HSE gives the Nb$_{\mathrm{Si}}$ defect in diamond cubic Si in Fd$\bar{3}$m, no. 227 (charge -1, spin 1, about Td symmetry, nucleus: Nb with 4 Si at 2.50 Å, part of the defect and with the most spin) (remark: transition-metal guests' couplings missed their lab check; much of the isotropic part may be the PAW potential's error; the PAW potential put a test molecule's isotropic part far off; the orbital term is left out, and may be large) a ⁹³Nb HFC principal value (smallest in magnitude) of -32.6 MHz, an intermediate-magnitude principal value of the ⁹³Nb hyperfine tensor of -32.6 MHz, a largest-magnitude principal value of the ⁹³Nb hyperfine tensor of -32.6 MHz and a core-polarisation (CP) term in the isotropic HFCC of niobium-93 of -28.0 MHz.